First-principles data

| crystal | space group | system | observed | functional | remark | result |
|---|---|---|---|---|---|---|
| B2 PdCu | - | (110) in-plane biaxial strain of +3%, no out-of-plane cell relaxation | - | DFT-PBEsol | - | electron-phonon mass enhancement parameter λ 0.138; conduction-electron mean free path at 300 K 24.44 nm |
| CsCl-type TiOs | - | at the lattice parameters of TiMo | - | DFT-PBEsol | - | electron-phonon mass enhancement parameter λ 0.096; conduction-electron mean free path at 300 K 49.67 nm |
| fluorite-type PtGa₂ | - | at the lattice parameters of AuGa₂ | - | DFT-PBEsol | doubtful | electron-phonon mass enhancement parameter λ 0.872 |
| alpha-Zr | - | +1.2% uniaxial deformation along [112̄0] | unstrained Zr (hcp, P63/mmc): electron–phonon coupling constant 0.41 | DFT-PBEsol | doubtful: the k-mesh, or the interpolation on it, may be too coarse | electron-phonon mass enhancement parameter λ 0.724 |
| Li | Fm-3m | - | Li (phase not stated): electron–phonon coupling constant 0.25 (point-contact (transport-like) lambda, free-electron model, point-contact spectroscopy) | DFT-PBEsol | - | electron-phonon mass enhancement parameter λ 0.383; conduction-electron mean free path at 300 K 10.48 nm |
| Pt | - | external pressure of 3 GPa | Pt (Fm-3m) at ambient pressure: electron–phonon coupling constant 0.6 (empirical, from tunnelling, Tc and specific heat) | DFT-r2SCAN | - | electron-phonon mass enhancement parameter λ 0.660; conduction-electron mean free path at 300 K 5.381 nm |
| K | No. 229 | - | electron–phonon coupling constant 0.13 (recommended thermodynamic lambda) | DFT-r2SCAN | - | electron-phonon mass enhancement parameter λ 0.099; conduction-electron mean free path at 300 K 67.72 nm |
| LaB₆ | No. 221 | external pressure of 5 GPa | LaB6 (Pm-3m) at ambient pressure: electron–phonon coupling constant 0.33 (by McMillan's formula, from superconducting transition temperature) | DFT-PBEsol | - | electron-phonon mass enhancement parameter λ 0.196; conduction-electron mean free path at 300 K 27.48 nm |